Relaxed structures from a DFT study of the etch step (*N)2SiF2 + HCl(g) → (*N)SiClF2 + *NH (HCl breaking the Si-N back bond; once the site has reacted with 1 HF; the site also has a dative bond to *NH) on amorphous Si3N4 with 4.3 NH2 and 4.3 NH per nm²

They can include metastable forms, forms that only their symmetry keeps from distorting, and reference structures, such as a clean host or a free molecule. Many lattices were held, and may come from another functional. Learned potentials proposed many of the starting structures, and made any amorphous part.

A slab (1 Cl, 2 F, 28 H, 45 N and 31 Si atoms), relaxed in r2SCAN+rVV10 with the first 39 atoms held:
107
Lattice="10.7284 0 0 0.5929 10.8538 0 0 0 22.5" pbc="T T F"
H 2.188 4.547 6
H 5.754 2.33 6.18
H 10.494 4.261 6.169
H 3.997 7.335 6.398
H 6.981 8.052 6.418
H 3.483 2.948 6.589
H 6.258 10.457 6.727
H 5.228 4.859 6.786
Si 1.007 4.577 6.898
H 1.956 8.568 7.009
H 10.335 1.802 7.179
N 3.734 6.919 7.282
Si 5.192 1.868 7.478
N 3.711 2.662 7.536
N 8.811 6.255 7.483
H 2.967 10.382 7.474
N 5.474 0.144 7.553
H 8.732 0.884 7.606
H 11.187 8.916 7.608
N 0.959 6.191 7.706
Si 7.428 7.49 7.714
N 8.138 0.096 7.828
Si 4.791 5.75 7.882
Si 2.231 7.385 7.867
N 10.335 8.554 8.019
N 1.193 3.546 8.275
Si 10.277 6.88 8.401
N 3.258 10.443 8.433
Si 10.619 2.415 8.501
N 6.178 6.616 8.522
Si 6.697 0.455 8.707
N 6.376 2.136 8.839
Si 2.889 3.427 8.774
Si 9.291 9.658 8.783
Si 8.696 4.95 8.914
N 7.897 8.588 8.904
N 9.094 3.269 8.985
N 3.942 4.813 9.137
N 2.371 7.853 9.543
Si 2.264 0.794 9.616
N 0.546 1.155 9.566
Si 3.49 9.267 9.645
Si 7.51 3.024 9.806
N 9.802 5.963 9.783
N 7.269 4.744 9.884
N 3.07 2.282 9.997
N 4.985 8.631 9.987
Si 6.637 8.931 10.046
Si 6.419 6.214 10.211
N 7.097 10.541 10.35
N 9.631 10.568 10.298
Si 3.943 5.075 10.824
N 3.441 10.577 10.81
Si 10.513 0.282 10.893
Si 2 7.066 11.106
N 6.981 7.603 11.134
N 4.99 6.283 11.193
N 2.321 5.303 11.309
Si 10.016 5.782 11.448
N 7.699 2.511 11.459
Si 8.413 10.368 11.51
Si 3.552 2.409 11.644
Si 4.74 7.955 11.624
N 0.981 9.692 11.571
N 4.601 3.78 11.827
N 10.443 4.122 11.816
N 0.423 7.028 11.762
N 3.056 8.011 12.115
N 4.718 1.35 12.213
N 10.428 1.364 12.264
Si 9.361 2.752 12.315
Si 1.367 4.205 12.275
N 9.009 8.837 12.261
Si 4.412 10.766 12.272
Si 6.164 2.879 12.418
Si 10.67 8.576 12.385
N 2.123 2.701 12.541
N 8.795 6.1 12.581
Si 7.927 7.558 12.558
N 5.253 9.314 12.592
H 4.446 4.298 12.775
F 6.7 4.404 12.817
H 8.183 5.326 12.823
Si 2.166 9.387 12.811
N 7.523 0.23 13.023
H 6.659 0.703 13.223
N 2.335 0.01 13.306
Si 1.213 1.381 13.266
H 5.826 9.175 13.423
N 0.877 8.821 13.836
H 8.366 10.475 13.788
F 6.193 2.446 13.967
N 9.03 3.056 13.975
N 1.352 4.857 13.999
N 7.02 7.702 14.014
H 0.701 5.629 14.136
H 8.788 4.007 14.224
H 6.268 7.026 14.169
H 2.347 5.163 14.262
H 8.323 2.446 14.374
Cl 4.253 5.425 14.425
H 1.098 4.07 14.617
H 0.996 8.174 14.603
N 0.806 1.819 14.865
H 7.579 7.745 14.858
H 10.562 2.014 15.064
H 1.274 1.317 15.607

A slab (2 F, 27 H, 45 N and 31 Si atoms), relaxed in r2SCAN+rVV10 with the first 39 atoms held:
105
Lattice="10.7284 0 0 0.5929 10.8538 0 0 0 22.5" pbc="T T F"
H 2.188 4.547 6
H 5.754 2.33 6.18
H 10.494 4.261 6.169
H 3.997 7.335 6.398
H 6.981 8.052 6.418
H 3.483 2.948 6.589
H 6.258 10.457 6.727
H 5.228 4.859 6.786
Si 1.007 4.577 6.898
H 1.956 8.568 7.009
H 10.335 1.802 7.179
N 3.734 6.919 7.282
Si 5.192 1.868 7.478
N 3.711 2.662 7.536
N 8.811 6.255 7.483
H 2.967 10.382 7.474
N 5.474 0.144 7.553
H 8.732 0.884 7.606
H 11.187 8.916 7.608
N 0.959 6.191 7.706
Si 7.428 7.49 7.714
N 8.138 0.096 7.828
Si 4.791 5.75 7.882
Si 2.231 7.385 7.867
N 10.335 8.554 8.019
N 1.193 3.546 8.275
Si 10.277 6.88 8.401
N 3.258 10.443 8.433
Si 10.619 2.415 8.501
N 6.178 6.616 8.522
Si 6.697 0.455 8.707
N 6.376 2.136 8.839
Si 2.889 3.427 8.774
Si 9.291 9.658 8.783
Si 8.696 4.95 8.914
N 7.897 8.588 8.904
N 9.094 3.269 8.985
N 3.942 4.813 9.137
N 2.371 7.853 9.543
Si 2.262 0.792 9.61
N 0.55 1.152 9.554
Si 3.489 9.267 9.644
Si 7.507 3.02 9.825
N 9.802 5.961 9.781
N 7.267 4.741 9.89
N 3.061 2.279 9.991
N 4.986 8.628 9.972
Si 6.636 8.942 10.039
Si 6.413 6.207 10.213
N 9.642 10.57 10.282
N 7.104 10.546 10.362
Si 3.914 5.092 10.806
N 3.465 10.589 10.808
Si 10.516 0.292 10.886
Si 2.007 7.058 11.106
N 6.935 7.619 11.145
N 4.992 6.267 11.221
N 2.311 5.31 11.287
Si 10.04 5.756 11.446
N 7.678 2.5 11.491
Si 8.441 10.363 11.501
Si 3.495 2.413 11.638
Si 4.772 7.962 11.613
N 0.996 9.7 11.556
N 4.558 3.775 11.788
N 10.49 4.122 11.827
N 0.428 7.027 11.752
N 3.077 8.008 12.12
N 4.718 1.387 12.212
N 10.43 1.376 12.247
N 9.022 8.796 12.188
Si 9.391 2.787 12.318
Si 4.424 10.773 12.279
Si 6.098 2.739 12.436
Si 1.405 4.267 12.412
Si 10.683 8.57 12.353
N 8.751 6.056 12.512
Si 7.945 7.536 12.521
N 2.116 2.698 12.582
N 5.259 9.325 12.597
H 4.409 4.236 12.697
Si 2.176 9.391 12.801
H 8.255 5.266 12.908
F 6.528 4.273 12.995
N 7.647 0.117 13.059
N 2.348 0.01 13.302
Si 1.202 1.373 13.27
H 5.936 9.235 13.349
H 7.226 0.937 13.442
N 0.872 8.831 13.818
H 8.695 10.422 13.77
F 6.272 2.239 13.991
N 9.038 3.152 13.958
N 1.584 4.952 13.973
N 7.101 7.735 14.016
H 1.247 5.884 14.163
H 9.397 4.036 14.292
H 6.476 6.984 14.289
H 8.141 2.949 14.374
H 0.972 8.171 14.577
H 1.463 4.326 14.761
H 7.689 7.965 14.807
N 0.746 1.679 14.878
H 10.509 1.934 15.05
H 1.138 1.081 15.589

A slab (1 Cl, 2 F, 28 H, 45 N and 31 Si atoms), relaxed in r2SCAN+rVV10 with the first 39 atoms held:
107
Lattice="10.7284 0 0 0.5929 10.8538 0 0 0 22.5" pbc="T T F"
H 2.188 4.547 6
H 5.754 2.33 6.18
H 10.494 4.261 6.169
H 3.997 7.335 6.398
H 6.981 8.052 6.418
H 3.483 2.948 6.589
H 6.258 10.457 6.727
H 5.228 4.859 6.786
Si 1.007 4.577 6.898
H 1.956 8.568 7.009
H 10.335 1.802 7.179
N 3.734 6.919 7.282
Si 5.192 1.868 7.478
N 3.711 2.662 7.536
N 8.811 6.255 7.483
H 2.967 10.382 7.474
N 5.474 0.144 7.553
H 8.732 0.884 7.606
H 11.187 8.916 7.608
N 0.959 6.191 7.706
Si 7.428 7.49 7.714
N 8.138 0.096 7.828
Si 4.791 5.75 7.882
Si 2.231 7.385 7.867
N 10.335 8.554 8.019
N 1.193 3.546 8.275
Si 10.277 6.88 8.401
N 3.258 10.443 8.433
Si 10.619 2.415 8.501
N 6.178 6.616 8.522
Si 6.697 0.455 8.707
N 6.376 2.136 8.839
Si 2.889 3.427 8.774
Si 9.291 9.658 8.783
Si 8.696 4.95 8.914
N 7.897 8.588 8.904
N 9.094 3.269 8.985
N 3.942 4.813 9.137
N 2.371 7.853 9.543
Si 2.257 0.794 9.609
N 0.541 1.158 9.568
Si 3.482 9.269 9.655
Si 7.51 3.019 9.814
N 9.802 5.968 9.78
N 7.274 4.747 9.897
N 3.064 2.28 9.99
N 4.981 8.64 9.978
Si 6.625 8.944 10.017
Si 6.408 6.217 10.215
N 7.096 10.544 10.347
N 9.634 10.572 10.288
Si 3.945 5.067 10.826
N 3.424 10.589 10.812
Si 10.513 0.278 10.892
Si 2.028 7.074 11.122
N 4.988 6.275 11.195
N 6.906 7.651 11.164
N 2.329 5.305 11.318
Si 10.019 5.782 11.441
N 7.691 2.471 11.464
Si 8.421 10.345 11.492
Si 3.533 2.409 11.634
Si 4.821 7.963 11.641
N 0.981 9.683 11.565
N 4.59 3.766 11.817
N 10.446 4.12 11.8
N 0.44 7.013 11.778
N 3.099 8.035 12.121
N 4.707 1.352 12.209
N 9.011 8.791 12.185
N 10.405 1.357 12.27
Si 9.36 2.762 12.307
Si 1.365 4.209 12.277
Si 4.375 10.774 12.284
Si 6.119 2.814 12.411
Si 10.669 8.564 12.374
N 2.106 2.694 12.536
N 8.748 6.065 12.528
Si 7.919 7.541 12.571
H 8.135 5.278 12.727
N 5.237 9.337 12.67
H 4.435 4.278 12.784
Si 2.16 9.382 12.818
F 6.67 4.328 12.85
H 6.198 9.611 12.867
N 7.414 0.022 13.048
N 2.312 0.014 13.311
Si 1.194 1.382 13.27
H 6.895 0.811 13.382
N 0.86 8.825 13.831
H 8.489 10.399 13.797
F 6.247 2.336 13.957
N 9.041 3.116 13.959
N 1.337 4.851 14
H 0.726 5.655 14.132
N 7.131 7.563 14.078
H 8.943 4.102 14.173
H 2.349 5.103 14.279
H 6.411 8.236 14.301
H 8.262 2.635 14.394
H 6.816 6.657 14.413
Cl 4.232 5.253 14.451
H 1.044 4.075 14.613
H 0.949 8.205 14.623
N 0.783 1.817 14.866
H 10.539 2.008 15.071
H 1.265 1.336 15.611

A slab (2 F, 27 H, 45 N and 31 Si atoms), relaxed in r2SCAN+rVV10 with the first 39 atoms held:
105
Lattice="10.7284 0 0 0.5929 10.8538 0 0 0 22.5" pbc="T T F"
H 2.188 4.547 6
H 5.754 2.33 6.18
H 10.494 4.261 6.169
H 3.997 7.335 6.398
H 6.981 8.052 6.418
H 3.483 2.948 6.589
H 6.258 10.457 6.727
H 5.228 4.859 6.786
Si 1.007 4.577 6.898
H 1.956 8.568 7.009
H 10.335 1.802 7.179
N 3.734 6.919 7.282
Si 5.192 1.868 7.478
N 3.711 2.662 7.536
N 8.811 6.255 7.483
H 2.967 10.382 7.474
N 5.474 0.144 7.553
H 8.732 0.884 7.606
H 11.187 8.916 7.608
N 0.959 6.191 7.706
Si 7.428 7.49 7.714
N 8.138 0.096 7.828
Si 4.791 5.75 7.882
Si 2.231 7.385 7.867
N 10.335 8.554 8.019
N 1.193 3.546 8.275
Si 10.277 6.88 8.401
N 3.258 10.443 8.433
Si 10.619 2.415 8.501
N 6.178 6.616 8.522
Si 6.697 0.455 8.707
N 6.376 2.136 8.839
Si 2.889 3.427 8.774
Si 9.291 9.658 8.783
Si 8.696 4.95 8.914
N 7.897 8.588 8.904
N 9.094 3.269 8.985
N 3.942 4.813 9.137
N 2.371 7.853 9.543
Si 2.257 0.794 9.607
N 0.546 1.156 9.56
Si 3.478 9.269 9.652
Si 7.507 3.02 9.826
N 9.798 5.967 9.784
N 7.27 4.745 9.897
N 3.062 2.279 9.99
N 4.979 8.637 9.968
Si 6.622 8.949 10.008
Si 6.404 6.21 10.216
N 7.096 10.546 10.348
N 9.637 10.583 10.277
Si 3.916 5.084 10.808
N 3.442 10.594 10.81
Si 10.514 0.289 10.888
Si 2.028 7.063 11.118
N 4.988 6.262 11.214
N 6.88 7.659 11.166
N 2.316 5.309 11.295
N 7.676 2.487 11.49
Si 10.039 5.763 11.45
N 0.989 9.69 11.549
Si 8.433 10.337 11.479
Si 3.489 2.406 11.64
Si 4.83 7.966 11.627
N 4.558 3.765 11.796
N 10.482 4.124 11.826
N 0.443 7.018 11.762
N 3.107 8.029 12.125
N 9.017 8.768 12.128
N 4.703 1.37 12.216
N 10.406 1.361 12.26
Si 9.39 2.787 12.32
Si 10.673 8.562 12.344
Si 4.381 10.771 12.291
Si 6.102 2.739 12.435
Si 1.4 4.267 12.414
N 8.74 6.058 12.515
Si 7.921 7.532 12.54
N 2.099 2.688 12.573
H 4.412 4.233 12.703
N 5.25 9.336 12.672
H 8.18 5.26 12.804
Si 2.16 9.381 12.807
H 6.214 9.612 12.864
F 6.542 4.266 12.987
N 8.052 10.843 13.05
N 2.322 0.002 13.311
Si 1.188 1.37 13.281
H 7.024 0.809 13.423
N 0.85 8.83 13.812
H 8.539 10.331 13.771
F 6.273 2.231 13.985
N 9.047 3.146 13.963
N 1.584 4.944 13.975
N 7.117 7.582 14.037
H 9.272 4.091 14.248
H 1.267 5.883 14.164
H 6.304 8.133 14.262
H 8.181 2.85 14.391
H 0.926 8.193 14.593
H 7.239 6.799 14.661
H 1.451 4.323 14.764
N 0.75 1.681 14.891
H 10.533 1.997 15.066
H 1.108 1.057 15.597

A slab (1 Cl, 2 F, 28 H, 45 N and 31 Si atoms), relaxed in r2SCAN+rVV10 with the first 39 atoms held:
107
Lattice="10.7284 0 0 0.5929 10.8538 0 0 0 22.5" pbc="T T F"
H 2.188 4.547 6
H 5.754 2.33 6.18
H 10.494 4.261 6.169
H 3.997 7.335 6.398
H 6.981 8.052 6.418
H 3.483 2.948 6.589
H 6.258 10.457 6.727
H 5.228 4.859 6.786
Si 1.007 4.577 6.898
H 1.956 8.568 7.009
H 10.335 1.802 7.179
N 3.734 6.919 7.282
Si 5.192 1.868 7.478
N 3.711 2.662 7.536
N 8.811 6.255 7.483
H 2.967 10.382 7.474
N 5.474 0.144 7.553
H 8.732 0.884 7.606
H 11.187 8.916 7.608
N 0.959 6.191 7.706
Si 7.428 7.49 7.714
N 8.138 0.096 7.828
Si 4.791 5.75 7.882
Si 2.231 7.385 7.867
N 10.335 8.554 8.019
N 1.193 3.546 8.275
Si 10.277 6.88 8.401
N 3.258 10.443 8.433
Si 10.619 2.415 8.501
N 6.178 6.616 8.522
Si 6.697 0.455 8.707
N 6.376 2.136 8.839
Si 2.889 3.427 8.774
Si 9.291 9.658 8.783
Si 8.696 4.95 8.914
N 7.897 8.588 8.904
N 9.094 3.269 8.985
N 3.942 4.813 9.137
N 2.371 7.853 9.543
Si 2.269 0.794 9.61
N 0.555 1.157 9.557
Si 3.483 9.266 9.645
Si 7.505 3.029 9.815
N 9.8 5.951 9.782
N 7.257 4.739 9.867
N 3.064 2.284 9.997
N 4.98 8.63 9.97
Si 6.628 8.944 10.027
Si 6.42 6.208 10.218
N 7.098 10.548 10.348
N 9.637 10.595 10.279
Si 3.923 5.088 10.808
N 3.469 10.59 10.805
Si 10.523 0.285 10.879
Si 2.013 7.055 11.116
N 6.929 7.632 11.135
N 4.996 6.267 11.222
N 2.334 5.303 11.34
N 7.705 2.53 11.49
Si 10.019 5.773 11.452
N 0.998 9.697 11.542
Si 8.432 10.353 11.487
Si 3.519 2.42 11.639
Si 4.778 7.963 11.61
N 0.424 7.037 11.714
N 4.601 3.77 11.776
N 10.461 4.136 11.9
N 3.082 8.011 12.121
N 4.721 1.376 12.216
N 10.445 1.375 12.249
N 9.019 8.816 12.165
Si 9.379 2.77 12.264
Si 10.675 8.569 12.339
Si 4.416 10.767 12.28
N 8.682 6.047 12.447
Si 6.127 2.75 12.465
Si 1.383 4.292 12.47
Si 7.934 7.55 12.515
N 2.149 2.731 12.599
N 5.265 9.325 12.603
H 4.483 4.25 12.678
Si 2.16 9.38 12.802
N 7.592 0.188 13.022
F 6.571 4.244 13.03
Si 1.237 1.402 13.248
N 2.328 0.01 13.291
H 6.728 0.623 13.286
H 8.792 5.662 13.396
H 5.915 9.216 13.382
N 0.856 8.826 13.807
H 8.461 10.398 13.752
F 6.234 2.226 14.014
N 8.991 2.936 14.032
N 1.325 4.932 14.036
N 7.128 7.772 14.023
H 6.398 7.084 14.197
H 8.138 2.445 14.303
H 8.944 3.91 14.438
H 9.814 2.482 14.524
H 2.15 5.245 14.526
H 0.47 5.284 14.476
H 0.923 8.127 14.536
N 0.699 1.815 14.841
H 7.79 7.629 14.79
H 1.2 2.591 15.263
H 0.649 1.041 15.493
Cl 9.273 5.632 15.521

A slab (2 F, 27 H, 45 N and 31 Si atoms), relaxed in r2SCAN+rVV10 with the first 39 atoms held:
105
Lattice="10.7284 0 0 0.5929 10.8538 0 0 0 22.5" pbc="T T F"
H 2.188 4.547 6
H 5.754 2.33 6.18
H 10.494 4.261 6.169
H 3.997 7.335 6.398
H 6.981 8.052 6.418
H 3.483 2.948 6.589
H 6.258 10.457 6.727
H 5.228 4.859 6.786
Si 1.007 4.577 6.898
H 1.956 8.568 7.009
H 10.335 1.802 7.179
N 3.734 6.919 7.282
Si 5.192 1.868 7.478
N 3.711 2.662 7.536
N 8.811 6.255 7.483
H 2.967 10.382 7.474
N 5.474 0.144 7.553
H 8.732 0.884 7.606
H 11.187 8.916 7.608
N 0.959 6.191 7.706
Si 7.428 7.49 7.714
N 8.138 0.096 7.828
Si 4.791 5.75 7.882
Si 2.231 7.385 7.867
N 10.335 8.554 8.019
N 1.193 3.546 8.275
Si 10.277 6.88 8.401
N 3.258 10.443 8.433
Si 10.619 2.415 8.501
N 6.178 6.616 8.522
Si 6.697 0.455 8.707
N 6.376 2.136 8.839
Si 2.889 3.427 8.774
Si 9.291 9.658 8.783
Si 8.696 4.95 8.914
N 7.897 8.588 8.904
N 9.094 3.269 8.985
N 3.942 4.813 9.137
N 2.371 7.853 9.543
Si 2.259 0.79 9.611
N 0.547 1.153 9.56
Si 3.492 9.266 9.643
Si 7.504 3.022 9.829
N 9.797 5.966 9.783
N 7.263 4.738 9.881
N 3.052 2.279 9.994
N 4.988 8.628 9.975
Si 6.639 8.938 10.041
Si 6.416 6.204 10.216
N 9.643 10.57 10.281
N 7.106 10.544 10.363
Si 3.918 5.093 10.804
N 3.467 10.587 10.807
Si 10.513 0.294 10.889
Si 2.012 7.06 11.104
N 6.94 7.614 11.144
N 4.993 6.268 11.223
N 2.317 5.315 11.286
Si 10.045 5.75 11.445
N 7.679 2.507 11.501
Si 8.445 10.352 11.499
Si 3.501 2.418 11.635
Si 4.774 7.961 11.616
N 0.991 9.7 11.555
N 0.433 7.027 11.744
N 4.561 3.773 11.769
N 10.509 4.114 11.814
N 3.076 8.012 12.121
N 4.714 1.387 12.218
N 9.015 8.781 12.18
N 10.432 1.38 12.259
Si 9.377 2.805 12.318
Si 10.677 8.565 12.347
Si 4.422 10.772 12.279
Si 1.412 4.28 12.412
Si 6.096 2.716 12.456
N 8.742 6.029 12.493
Si 7.948 7.508 12.521
N 2.137 2.713 12.606
N 5.257 9.325 12.604
H 4.429 4.238 12.678
Si 2.17 9.392 12.798
F 6.48 4.232 13.047
N 7.683 0.11 13.057
H 8.519 5.282 13.149
Si 1.204 1.392 13.242
N 2.339 0.017 13.293
H 5.949 9.242 13.343
H 7.346 0.964 13.443
N 0.864 8.837 13.818
H 8.676 10.369 13.763
N 8.952 3.272 13.908
F 6.286 2.175 13.998
N 1.595 5.004 13.96
N 7.111 7.718 14.018
H 1.28 5.957 14.074
H 6.476 6.973 14.287
H 8.109 2.958 14.364
H 9.732 3.314 14.552
H 0.965 8.177 14.577
N 0.696 1.797 14.841
H 1.337 4.436 14.758
H 7.705 7.93 14.81
H 10.588 1.308 15.138
H 1.416 1.641 15.538
